Calculated properties

A neutral C atom on P's site in clean GaP(001)-2×4 with mixed dimers (2.36 nm² cell) was studied in rev-vdW-DF2//r2SCAN+rVV10 (remark: r2SCAN+rVV10 missed its lab check), where its segregation energy from the seventh atomic layer to the third atomic layer (negative if favourable) equals 0.08 eV and its segregation energy from the seventh atomic layer to the fifth atomic layer (negative if favourable) equals -0.08 eV.
Within r2SCAN+rVV10, a free-standing (010) film of 6 cation layers cut from polar orthorhombic (Pca21) ZrO2 (polar axis c, with 2 H2O taken up on each face per 27 Å² cell) (remark: not checked against measurements) is found to have a ⟨d_bond⟩ in cation layer 1 from the surface (both faces averaged) of 2.139 Å, a ⟨d_bond⟩ in cation layer 2 from the surface (both faces averaged) of 2.150 Å and a ⟨d_bond⟩ in cation layer 3 from the surface (both faces averaged) of 2.150 Å.
An O atom (bonded to 1 In and 2 Ga; 3.73 Å from the defect) at interstitial H (charge -1; as H on metal; nearest metals Ga at 1.5 Å, Ga at 2.8 Å, Ga at 3.1 Å, Ga at 3.3 Å and In at 3.4 Å) in indium gallium oxide (amorphous, 1 In per 5 Ga) was studied in DFT (r2SCAN) (remark: such values missed their lab check; a learned potential made the glass; usually not the lowest form at this charge), where its C_Q (e²qQ/h) of ¹⁷O equals 6.33 MHz and its quadrupole asymmetry parameter η equals 0.19.
Within DD-RSH-CAM, a cobalt interstitial in 3C-SiC in F-43m (remark: a lower state may be missing; less sure for a partly filled d or f shell; a charge may not be stable; this method missed its lab check) is found to have a (2+/+) CTL above the VBM of 0.24 eV and a (2+/+) CTL below the CBM of 2.21 eV.
Within optB88-vdW//rev-vdW-DF2, BH2 adsorbed on Ir(211) (remark: the same calculation in rev-vdW-DF2 missed its lab check; some starts fell apart, so it may be short-lived) is found to have a formation energy relative to BH3(g) and H2(g) of -2.23 eV.
Within transition-state theory on ωB97M-V//r2SCAN+rVV10, the ligand transfer O* + TiF4 → O-TiF3* + F*, which hands F to a top Si atom (originally bonded to 4 O) on a-SiO2 with free OH at 1.4 per nm² (in-plane supercell area: 1.45 nm2) (remark: not checked against measurements; a higher saddle may lie on the way; one patch of a glass that a learned potential made; the barrier may be largely the molecule's release from another site; the site is in a strained three-membered ring; the surface is metastable, as it has a lower form) is found to have a log10 r (r in s⁻¹ per free site) from the gas phase at 1 Torr, 150 °C of 2.5, a log10 r (r in s⁻¹ per free site) from the gas phase at 1 Torr, 250 °C of 2.1, a log10 r (r in s⁻¹ per free site) from the gas phase at 1 Torr, 350 °C of 1.9, a log10 of the unimolecular rate constant in s⁻¹ at 150 °C, adsorbed state to transition state of 3.4, a log10 of the unimolecular rate constant in s⁻¹ at 250 °C, adsorbed state to transition state of 5.0 and a log10 of the unimolecular rate constant in s⁻¹ at 350 °C, adsorbed state to transition state of 6.1.
The reaction TiCl4 → TiCl3* + Cl* at a full inhibitor layer of acetic acid (bound by AcOH → C2H3O2* + ½ H2; 5.6 per nm²), less one molecule per cell, on clean TiN(100) (1.78 nm² periodic slab model) was studied in optB88-vdW//r2SCAN+rVV10 (remark: not checked against measurements; from a constrained structure, not a true saddle), where its ΔE_TS (vs. separated reactants) equals -1.19 eV, its E_a from the adsorbed state equals 0.51 eV and its increase in TS energy caused by the inhibitor, relative to the uninhibited surface, each at its best site equals 1.61 eV.
A tin atom occupying a silicon lattice site in B31 NiSi was studied in RPBE (remark: not checked against measurements), where its lowest principal elastic dipole moment (positive sign: defect expands the lattice) equals 9.3 eV, its intermediate eigenvalue of the elastic dipole tensor (positive for lattice expansion) equals 10.2 eV and its largest eigenvalue of the defect force-dipole tensor (positive when the defect expands the lattice) equals 11.5 eV.
the gas-phase dissociation GaMeI2⁻ → GaMeI⁻ + I was studied in ωB97M-V//ωB97X-D3(BJ) (remark: not checked against measurements), where its 0 K dissociation energy equals 2.32 eV.
Within transition-state theory on r2SCAN+rVV10, the reaction MoOCl4 → MoOCl3* + Cl* at a full inhibitor layer of 3-hexyne (bound by hexyne → C6H9* + ½ H2; 3.3 per nm²), less one molecule per cell, on bare Mo(110) (1.54 nm² cell, gas at 10 Pa) (remark: not checked against measurements; an upper limit; other bonds change too; with estimated vibrations) is found to have a log10 of the site-normalised net rate (s⁻¹) at 250 °C, parallel reactions not considered of 4.2, a log10 of the site-normalised net rate (s⁻¹) at 400 °C, parallel reactions not considered of 4.1 and a log10 of the site-normalised net rate (s⁻¹) at 550 °C, parallel reactions not considered of 4.1.
Within HSE06 (partly with r2SCAN force constants) + T-matrix and Boltzmann transport, a manganese interstitial in wurtzite AlN (BTE-RTA, T = 300 K, q = +1, n_def = 1e20 cm⁻³, carrier-phonon scattering not included) (remark: the same calculation in r2SCAN missed its lab check on dopants that give free carriers; the defect's scattering is probably a little low) is found to have a frequency up to which the spectral thermal conductivity integrates to 50% of κ_lat of 3.7 THz and a phonon MFP at 50% thermal conductivity accumulation of 380 nm.
Within ωB97M-V without VV10//ωB97X-D3(BJ), gaseous MoMe(CO)2 (name: dicarbonyl(methyl)molybdenum) is found to have a permanent dipole moment of 5.06 D.
Within HISS, an O vacancy near the interface between monoclinic HfO2(001) and amorphous SiO2, HfO2 on top (2-coordinated site (all Si) in amorphous SiO2, 4.8 Å away from interface 1) (remark: one site in one model; the same calculation in HSE06 missed its lab check) is found to have an E_t − E_V (+2/0, m-HfO2) of 2.09 eV.
Within DFT (r2SCAN), a Zn atom (bonded to 4 O; 3.27 Å from the defect) at interstitial H (charge -1; as H on metal; nearest metals Zn at 1.5 Å, Zn at 1.9 Å, Zn at 2.3 Å, In at 2.7 Å and Zn at 3.3 Å) in In-Ga-Zn oxide (amorphous, 2:1:2 metal atomic ratio) (remark: such values missed their lab check; a learned potential made the glass; usually not the lowest form at this charge; includes a lasting rearrangement of the glass) is found to have a C_Q(⁶⁷Zn) of 17.0 MHz and a quadrupole asymmetry parameter η of 0.35.
[Pb(C3H4N2)(H2O)4]²⁺ = [Pb(C3H4N2)(OH)(H2O)2]⁺ + H2O + H⁺ (aqueous) (ligand, in any protonation state: pyrazole) was studied in LC-ωPBE-D3(BJ)/SMD//B3LYP-D4 with no outer waters and a literature proton hydration energy (remark: the same calculation in ωB97M-V/SMD missed its lab check; the method's mean absolute error on like measurements is 4.1 log units), where its pK_a at 25 °C equals 5.3.
the reaction H2O* + O* → 2 OH* on Al/Ni-terminated NiAl(110) was studied in harmonic transition-state theory on rev-vdW-DF2 (remark: this method missed its lab check on barriers), where its log10 of the forward rate constant in site⁻¹ s⁻¹ at 200 °C and unit coverages equals 10.6, its log10 of the forward rate constant in site⁻¹ s⁻¹ at 300 °C and unit coverages equals 10.9, its log10 of the forward rate constant in site⁻¹ s⁻¹ at 400 °C and unit coverages equals 11.1 and its log10 of the reverse rate coefficient in s⁻¹ per surface site at 300 °C, for unit coverages of the reacting species equals 9.6.
Bis(cyclopentadienyl)dihydridomolybdenum adsorbed on a full inhibitor layer of acetic acid (bound by AcOH + OH* → C2H3O2* + H2O; 5.4 per nm²) on non-crystalline Al2O3 with 7.2 surface OH groups per square nanometer (1.11 nm² periodic slab model) was studied in HSE06-D3(BJ)//r2SCAN+rVV10 (remark: not checked against measurements; one patch of a glass that a learned potential made; the reference layer relaxed to a lower form; the slab has a lower form), where its molecular adsorption energy (negative if bound) equals -0.65 eV.
Within r2SCAN+rVV10, a 4-atom iridium cluster supported on bare β-Si3N4(0001) (energetically preferred flat adsorption geometry) (remark: the surface is metastable, as it has a lower form) is found to have a smallest Ir-Ir separation within the cluster of 2.36 Å, a shortest distance to a surface N atom of 1.96 Å, a total Bader charge of the cluster of -0.93 e, a net spin magnetization of the cluster by Hirshfeld partitioning of 1.7 Bohr magnetons and an adhesion energy of the cluster to the support, without cluster relaxation energy (positive = attractive) of 14.12 eV.
Within r2SCAN+rVV10, perovskite CdZrO3 (stress-free, space group R3c) (remark: not checked against measurements) is found to have a Zr effective coordination number of 5.9, a max. Zr displacement from ideal site of 0.18 Å and a max. O displacement from ideal site of 0.63 Å.
Within HSE06 on r2SCAN+rVV10 geometries, polar orthorhombic (Pca21) ZrO2 with Mg on 3.12% of the cation sites and compensating vacancies on 1.56% of the O sites ((111)-oriented film at +2% epitaxial strain, biaxial, one Zr31MgO63 special quasirandom structure, uniform switching through the Pbcm phase, oxygen ions passing through the cation planes) (remark: not checked against measurements) is found to have a ferroelectric switching energy barrier of 166.8 meV per formula unit.
Within ωB97X-D3(BJ), the gas-phase ligand exchange Si(CH3)3(N(CH3)2) + AlH3 → SiH(CH3)3 + AlH2(N(CH3)2) is found to have a ΔS‡(298 K, 1 bar) relative to separated reactants on the singlet surface of -184.5 J/(mol K) and a vibrational zero-point component of Δ‡H on the singlet PES referenced to the separated reactants of 17.2 kJ/mol.
the second transition state in the aqueous cleavage of the Ga-O bond of Ga(OH)2(H2O)-OSn(OH)3 (a cluster model of an oxide of In, Ga, Zn or Sn, such as IGZO or ITO) by oxalic acid (3 further explicit waters, etchant at 1 mol/L, a path on which the metal first binds the new group; at this point: Ga-O forms) was studied in ωB97M-V/SMD//B3LYP-D4, where its Wiberg index of the scissile Ga–O bond to the leaving group equals 0.48, its IAO partial charge of the central Ga equals 1.34 e, its IAO charge on the leaving O equals -0.83 e and its Wiberg bond order of the Ga–O bond being formed equals 0.07.
A boron interstitial in alpha-GeTe was studied in r2SCAN+rVV10 with HSE06 band edges (remark: a lower state may be missing; such peaks were too low in GaN; this method missed its lab check on levels), where its E_em (radiative e⁻ capture, initial charge 0) equals 0.31 eV.
Within ωB97M-V without VV10//ωB97X-D3(BJ), gaseous AlH2(NHtBu) (name: (tert-butylamido)dihydridoaluminium) (remark: not checked against measurements) is found to have a mean static electronic polarizability volume α′ of 13.2 Å3.